Calculated properties

crystal; symmetry; functional; hydrogenic donor binding energy [meV]; orbit radius of a donor electron in the hydrogenic model [Å]; static relative permittivity εr screening a point charge
K2Cu2ThS4; C2/m, monoclinic; r2SCAN meta-GGA; 217.2; 3.1; 10.7
ordered Mg0.25Zn0.75Se; I-42m, tetragonal; r2SCAN+rVV10; 29.5; 28.4; 8.6
AgMg2InTe4; I-42m, tetragonal; r2SCAN+rVV10; 29.2; 27.7; 8.9
GeO (germanium(II) oxide); P212121, orthorhombic; r2SCAN meta-GGA; 56.2; 9.3; 13.4
Sr3Al2As4; C2/c, monoclinic; r2SCAN meta-GGA; 55.3; 8.5; 15.4
HgZn2Se3; Cc; r2SCAN+rVV10; 6.6; 84.3; 12.9
ordered Mg0.4Cd0.6Se; I-4m2, tetragonal; r2SCAN+rVV10; 33.0; 26.2; 8.3
ordered Mg0.2Cd0.8Te; I-4m2, tetragonal; r2SCAN+rVV10; 17.9; 41.6; 9.7
Na3AuSe2; R-3c, rhombohedral; r2SCAN+rVV10; 200.8; 4.9; 7.4
Cs3As2Cl9; Pnma, orthorhombic; r2SCAN+rVV10; 61.98; 8.0; 16.0
Cu2CdGeS4 (copper cadmium germanium sulfide); Pc, monoclinic; r2SCAN meta-GGA; 19.4; 35.6; 10.4
Zn2AuAlS4; I-42m, tetragonal; r2SCAN meta-GGA; 29.3; 24.4; 10.1